Computed values

## InGaO3 (0001) grown on SiO2 (110) [I-42d]
r²SCAN+rVV10 with HSE06 band edges results
valence-band offset (InGaO3 minus SiO2): 0.86 eV
conduction-band offset (InGaO3 minus SiO2): -3.67 eV

## MgGeP2 (110) grown on ZnSiAs2 (110)
r²SCAN+rVV10 with dielectric-dependent hybrid r²SCAN band edges results
remark: not checked against measurements
valence-band offset (MgGeP2 minus ZnSiAs2): -0.72 eV
conduction-band offset (MgGeP2 minus ZnSiAs2): -0.22 eV

## P63mc CdS(11-20) on Fm-3m TbN(100)
r²SCAN+rVV10 with HSE06 band edges results
remark: 4f levels left out
valence-band offset (CdS minus TbN): -1.00 eV
conduction-band offset (CdS minus TbN): 0.46 eV

## PbO (100) grown on rhombohedral Al2O3 (0001)
r²SCAN+rVV10 with HSE06 band edges results
valence-band offset (PbO minus Al2O3): 0.78 eV
conduction-band offset (PbO minus Al2O3): -4.52 eV

## AlGaAs2 (100) [zincblende (110)] grown on Si3Ge (112) [diamond structure (110)], fit 2
r²SCAN+rVV10 with HSE06 band edges results
remark: not checked against measurements
valence-band offset (AlGaAs2 minus Si3Ge): -0.48 eV
conduction-band offset (AlGaAs2 minus Si3Ge): 0.45 eV

## TiCoSb (110) grown on CuGaSe2 (101)
r²SCAN+rVV10 with HSE06 band edges results
valence-band offset (TiCoSb minus CuGaSe2): 0.26 eV
conduction-band offset (TiCoSb minus CuGaSe2): 0.30 eV

## BPO4 (100) grown on HfSiO4 (101)
r²SCAN+rVV10 with HSE06 band edges results
valence-band offset (BPO4 minus HfSiO4): -4.87 eV
conduction-band offset (BPO4 minus HfSiO4): -2.52 eV

## AgCoO2 (0001) grown on ScAl3N4 (010) [wurtzite (11-20)]
r²SCAN+rVV10 with HSE06 band edges results
valence-band offset (AgCoO2 minus ScAl3N4): 1.70 eV
conduction-band offset (AgCoO2 minus ScAl3N4): -0.54 eV